Computed values

Compound & Space group & Method & Remark & Result & expt. \\
\hline
Al$_{2}$S$_{2}$Te & I4$_{1}$md, tetragonal & DFT (PBEsol) & doubtful: two programs disagree under PBEsol & volume 24.8 Å³/atom & - \\
CsI$_{6}$In$_{2}$Y & R3, rhombohedral & MACE-MPA-0 (machine-learned potential) & - & volume 53.1 Å³/atom & - \\
H$_{2}$SeTeTl$_{2}$ & P$\bar{1}$, triclinic & SevenNet-l3i5+D3(BJ) (machine-learned potential) & - & shear modulus (Hill average) 3.02 GPa; Young's modulus (Hill average) 8.38 GPa; highest zone-centre vibration of the computed cell 4085 cm⁻¹; energy of mixing from TlHSe and TlHTe in the P-1 structure 4.969 meV/atom; Poisson's ratio (Hill average) 0.387; longitudinal speed of sound in a polycrystal 1.611 km/s & - \\
ZnGeAs2 & P-4m2 & DFT (r2SCAN) & - & density 5.305 g/cm³; mean distance to the nearest neighbour 2.435 Å; lattice constant a 3.981 Å; lattice constant c 5.685 Å; shortest distance from Zn to another atom 2.425 Å & ZnGeAs2 (chalcopyrite, I-42d): density 5.32 g/cm³ \\